Calculated properties

At the DFT (LDA) level, η-Sn4Au (No. 68) (under biaxial strain of +1.6% in the (010) plane, other dimensions fixed) shows an electronic density of states near the Fermi level (within about 0.2 eV) of 0.483 states/eV per atom.
At the DFT-PBEsol level, Rh3NiGa2 (Cmmm) shows an electronic density of states near the Fermi level (within about 0.2 eV) of 0.884 states/eV per atom, a degree of spin polarisation around EF of -27.31 %, a Voigt–Reuss–Hill shear modulus of 66.35 GPa, a Young's modulus E in the Hill approximation of 181.2 GPa, a maximum spin magnetic moment on a single atom of 0.505 μB and a Poisson's ratio from the Hill-averaged bulk and shear moduli of 0.365.
According to DFT-HSE06, tetragonal InScHf (No. 129) has an electronic density of states near the Fermi level (within about 0.2 eV) of 0.656 states/eV per atom.
According to DFT (LDA), Cd2InN (P63/mmc) has an electronic density of states near the Fermi level (within about 0.2 eV) of 0.464 states/eV per atom.
At the DFT-r2SCAN level, cubic NbBa2LiO6 (No. 225) (remark: doubtful: a missing or small moment may come from starting with too little spin, or none) shows an electronic density of states near the Fermi level (within about 0.2 eV) of 1.260 states/eV per atom.
At the DFT-HSE06 level, orthorhombic PdSbAs (No. 31) shows an electronic density of states near the Fermi level (within about 0.2 eV) of 0.318 states/eV per atom, a Voigt–Reuss–Hill shear modulus of 40.96 GPa, a Young's modulus E in the Hill approximation of 109.2 GPa, a Poisson's ratio from the Hill-averaged bulk and shear moduli of 0.333, a polycrystalline longitudinal sound velocity of 4.517 km s⁻¹ and an aggregate shear-wave velocity VS of 2.262 km s⁻¹.
According to DFT-HSE06, tetragonal Cu2PdFe (No. 99) (remark: doubtful: the run may have ended in a false, metastable or unconverged electronic or spin state) has an electronic density of states near the Fermi level (within about 0.2 eV) of 0.336 states/eV per atom and a degree of spin polarisation around EF of -37.47 %.
According to HISS, tetragonal AlGa3Ca (No. 107) has an electronic density of states near the Fermi level (within about 0.2 eV) of 0.159 states/eV per atom.
At the rVV10 level, tetragonal Ga4Mg2Ca (No. 139) shows an electronic density of states near the Fermi level (within about 0.2 eV) of 0.467 states/eV per atom.
At the DFT (LDA) level, trigonal Pt2ZrSSe5 (No. 156) shows an electronic density of states near the Fermi level (within about 0.2 eV) of 0.127 states/eV per atom.
According to DFT-HSE06, orthorhombic ZnRh2Sc2 (No. 71) has an electronic density of states near the Fermi level (within about 0.2 eV) of 0.393 states/eV per atom.
According to DFT (LDA), rhombohedral TaVC (No. 160) has an electronic density of states near the Fermi level (within about 0.2 eV) of 0.751 states/eV per atom and an average Fermi velocity of 2.848 10⁵ m/s.